DFT results

r2SCAN+D3(BJ) run on SbI3 in R-3, on the lattice of AsI3 finished: electron effective mass m* = 0.51 m₀
DFT (PBEsol) run on Ag₂AlGaSe₄ in #82 finished: electron effective mass m* = 0.08 m₀
DFT (PBEsol) run on SrSc₂TiO₆ in #26 (remark: doubtful) finished: electron effective mass m* = 2.52 m₀
r2SCAN meta-GGA run on Li₂HfWO₆ in #83 (remark: doubtful) finished: electron effective mass m* = 0.71 m₀
r2SCAN meta-GGA run on CdZn4O5 in I-4m2, on the lattice of MgZn4O5 finished: electron effective mass m* = 0.15 m₀
DFT (PBEsol) run on InAl₃SbAs₃ in #8 finished: electron effective mass m* = 0.10 m₀
DFT (PBE) run on Sc₂InAlGaN₅ in #8 finished: electron effective mass m* = 0.56 m₀
DFT (PBEsol) run on CuInW₂O₈ in #3, uniaxial strain ε = -2% along [001] (remark: doubtful) finished: electron effective mass m* = 1.84 m₀
r2SCAN+D3(BJ)-ATM run on HfZr₄O₁₀ in #166, under 20 GPa finished: electron effective mass m* = 0.83 m₀
DFT (PBE) run on B₃AsSb₂ in #156 finished: electron effective mass m* = 0.34 m₀
DFT (PBE) run on ScIn₂AlO₆ in #8, uniaxial strain ε = +0.5% along [100] finished: electron effective mass m* = 0.31 m₀
DFT (PBE) run on BaSnHf₂O₆ in #123 (remark: doubtful) finished: electron effective mass m* = 0.82 m₀
DFT (PBE) run on CdAlTlTe₄ in #82, fixed CdAlInTe₄ cell (remark: doubtful) finished: electron effective mass m* = 0.36 m₀
DFT (PBEsol) run on high quartz (silica), +1% equibiaxial strain in (101̄0) finished: electron effective mass m* = 0.52 m₀; vs observed: SiO2 (amorphous): electron mass = 0.5 m_e (film, tunnelling effective mass, thermally grown thin oxide, Fowler-Nordheim tunnelling)
DFT (PBE) run on Rb₃Au₃Sb₂ in #166, uniaxial strain ε = -0.75% along [0001] (remark: doubtful) finished: electron effective mass m* = 0.38 m₀
DFT (PBE) run on Na3HF2 in C2/m finished: electron effective mass m* = 1.02 m₀
DFT (PBEsol) run on Mg₂ZrO₄ in #74, +3% [010] uniaxial strain, lateral dimensions fixed finished: electron effective mass m* = 1.33 m₀
mBJ run on LiMg6GaO8 in P4/mmm finished: electron effective mass m* = 0.54 m₀
DFT (PBE) run on CuBiS₂ in #62, +2.4% equibiaxial strain in (001) finished: electron effective mass m* = 0.37 m₀
r2SCAN meta-GGA run on B₃N₂P in #44, uniaxial strain ε = +1.6% along [100] finished: electron effective mass m* = 0.34 m₀
PBE+U run on Li₂BiNbO₆ in #146 finished: electron effective mass m* = 0.76 m₀
GLLB-SC run on SiSe2 in P6222 finished: electron effective mass m* = 0.21 m₀
DFT (PBEsol) run on Li₂MnO₂F in #9, -1% equibiaxial strain in (001) (remark: doubtful: the gap is so narrow that the bands may be inverted) finished: electron effective mass m* = 0.58 m₀
DFT (PBEsol) run on Sc2PbS4 in Pnma, +1.2% biaxial strain in the (001) plane finished: electron effective mass m* = 0.64 m₀